{"compound": "Ni₃Pd₈PtTl₄", "space_group": "I4/mmm", "method": "r²SCAN", "density of states within about 0.4 eV of the Fermi energy [states/eV per atom]": 0.684, "spin polarization near the Fermi level [%]": -51.65, "largest atomic spin magnetic moment [μ_B]": 0.815, "energy of mixing ΔE_mix (reference states: PtPd₂Tl and NiPd₂Tl, both in space group P4/mmm) [meV per atom]": -4.059}
{"compound": "MgO₅TiZr", "space_group": "Cmc2₁", "system": "niobium-for-titanium substitution, 1 out of 6", "method": "r2SCAN+D3(BJ)-ATM", "theoretical max. energy gap near EF [eV]": 3.649, "theoretical E_LUMO − E_HOMO [eV]": 0.000}
{"compound": "Al₃PtRhRu", "space_group": "Amm2", "system": "neutral aluminum monovacancy (next to 6 Al, 2 Pt, 4 Rh and 2 Ru), vs. pure elements, 24 atoms/cell", "method": "HSE06", "remark": "doubtful: it includes the strain energy of another functional's geometry", "ΔEf [eV]": 3.2}
{"compound": "Ga₄NP₃", "space_group": "R3m", "system": "silicon-for-phosphorus substitution (site 2 of 3), 1 out of 12", "method": "HSE06", "remark": "doubtful", "net spin magnetization integrated over the cell [μ_B]": 0.001, "largest atomic spin magnetic moment [μ_B]": 0.000}
{"compound": "Heusler Co₂MnSi", "space_group": "Fm3̄m", "system": "gallium-for-silicon substitution, 1 out of 8", "method": "MVS", "density of states within about 0.4 eV of the Fermi energy [states/eV per atom]": 0.527, "spin polarization near the Fermi level [%]": 4.05, "net spin magnetization integrated over the cell [μ_B]": 40.45, "largest atomic spin magnetic moment [μ_B]": 3.272}
{"compound": "Cu₂GeHgS₃Te", "space_group": "Cm", "method": "r2SCAN+SOC", "theoretical minimum direct band gap [eV]": 0.215}
{"compound": "InNb₈ (110) surface", "space_group": "I4/mmm", "system": "20.8 Å slab", "method": "r²SCAN", "vacuum work function [eV]": 4.5}
{"compound": "NbTa₅W₆", "space_group": "Immm", "method": "MS-PBEl", "density of states within about 0.4 eV of the Fermi energy [states/eV per atom]": 0.734}
{"compound": "InLa₃MnS₇", "space_group": "P6₃", "method": "B1WC", "remark": "not the ground state", "largest atomic spin magnetic moment [μ_B]": 4.393}
{"compound": "SrAgCu2Sb2", "space_group": "P-3m1", "system": "(10-10) surface, 15.2 Å film", "method": "WC", "density of states within about 0.2 eV of the Fermi energy [states/eV per atom]": 0.443}
{"compound": "In₂Pd₂Zn (100) surface", "space_group": "P4/mbm", "system": "6.9 Å slab", "method": "HSE06", "vacuum work function [eV]": 4.3}
{"compound": "Ba2LaNbO6", "space_group": "C2/m", "system": "Te substituting for Nb, 1 in 4", "method": "r²SCAN", "substitution energy E_sub [eV]": 7.3}
{"compound": "Ag₂B₂Se₃Te", "space_group": "P1", "method": "r²SCAN", "formation enthalpy [eV per atom]": -0.1}
{"compound": "Cd5Se3Te2", "space_group": "I-4m2", "system": "neutral Cd vacancy (site 1 of 3), 30-atom cell, from the pure elements", "method": "PBEsol", "ΔEf [eV]": 2.5}
{"compound": "S₅TeZr₃", "space_group": "P31m", "system": "two-dimensional crystal, 3L", "method": "HISS", "ionisation energy [eV]": 6.8}
{"compound": "A15 trimolybdenum silicide", "system": "manganese-for-silicon substitution, 1 out of 8", "method": "r²SCAN", "remark": "doubtful", "substitution energy E_sub [eV]": 1.4}
{"compound": "PtS₆Sn₂", "system": "neutral tin-on-sulfur antisite defect (next to 3 Sn) in a sheet, 27-atom simulation cell", "method": "r²SCAN", "remark": "doubtful", "electron affinity (EA) [eV]": 5.5}
{"compound": "wolframite-type indium niobate", "system": "nickel-for-indium substitution, 1 out of 4", "method": "HSE06", "remark": "doubtful", "theoretical max. energy gap near EF [eV]": 1.901, "theoretical E_LUMO − E_HOMO [eV]": 1.901}
{"compound": "LaPd6Te2", "space_group": "Cm", "method": "optB88-vdW", "density of states within about 0.4 eV of the Fermi energy [states/eV per atom]": 0.501}
{"compound": "Ca₃MgOS₃", "space_group": "Amm2", "method": "HSE06", "theoretical band-gap energy [eV]": 4.0}
{"compound": "Cu2TlInS4", "space_group": "I-4", "system": "Sn substituting for Tl, 1 in 4", "method": "r²SCAN", "substitution energy E_sub [eV]": 0.1}
{"compound": "Co₃SiTa₂ (101̄0) surface", "space_group": "P6₃/mmc", "system": "12.5 Å slab", "method": "HISS", "theoretical band-gap energy [eV]": 0.0}
{"compound": "Mn₂NiO₈", "space_group": "P3̄", "method": "r2SCAN+rVV10", "lattice parameter a [Å]": 4.893, "cell length c [Å]": 6.769, "density ρ [g/cm³]": 3.509, "⟨dNN⟩ [Å]": 1.628, "mean interlayer distance [Å]": 6.769}
{"compound": "InOY₃", "space_group": "P6₃/mmc", "method": "r²SCAN", "density of states within about 0.4 eV of the Fermi energy [states/eV per atom]": 0.811}